{"compound": "monoclinic HfO2", "space_group": "P21/c", "system": "In on Hf's site next to a vacancy of O, charge +2, spin 1/2, on the O site with 3 Hf at a mean 2.08 Å, about C1 symmetry, nucleus: Hf with 7 O at 2.04 to 2.26 Å, 4.56 Å from the atom with the most spin", "method": "HSE06", "remark": "the isotropic part lacks core polarization", "A_iso(¹⁷⁷Hf) [MHz]": 2.31, "axial part (A∥ − A_iso)/2 of the ¹⁷⁷Hf hyperfine tensor [MHz]": 1.50}